Calculated properties

[r²SCAN] (10-10) K2PdC2 surface (P-3m1): surface energy = 0.27 J/m2
[r²SCAN] (100) ε-tricopper antimonide surface: surface energy = 0.43 J/m2
[r²SCAN] (100) Sr2AlIrO6 surface (Fm-3m): surface energy = 1.45 J/m2
[r2SCAN+rVV10] (110) CsTmCoS3 surface (Cmcm): surface energy = 0.67 J/m2
[r2SCAN+rVV10] (011) CdZn2I6 surface (Fdd2): surface energy = 0.17 J/m2
[r2SCAN+rVV10] sodium trioxovanadate(V) (NaVO3) (R-3), (10-11)-oriented surface: surface energy = 0.55 J/m2
[r²SCAN] (411) Sc3Os4Sn surface (Im-3m): surface energy = 1.74 J/m2
[r²SCAN] (121) TaVNiB2 surface (Imm2), NM calculation: surface energy = 3.45 J/m2
[r²SCAN] (320) orthorhombic zinc tin nitride surface (Pna21) (remark: may be polar): surface energy = 1.70 J/m2
[r²SCAN] (103) Pb2TeF2 surface (I4/mmm): surface energy = 0.24 J/m2
[r²SCAN] (3-2-12) Sr6ScGa(BO3)6 surface (R-3): surface energy = 1.05 J/m2
[r²SCAN] (201) Sc3Se4 surface (C2/m): surface energy = 0.50 J/m2
[r²SCAN] (112) YWO3N surface (P41): surface energy = 1.12 J/m2
[r2SCAN+rVV10] (01-15) PbSnGe2Te4 surface (R3m): surface energy = 0.41 J/m2
[r2SCAN+rVV10] (100) Cs2HgSiTe4 surface (I-42m): surface energy = 0.28 J/m2
[r²SCAN] scandium arsenide (ScAs) (P-6m2), (21-30)-oriented surface (remark: perhaps lowered by a distortion): surface energy = 1.05 J/m2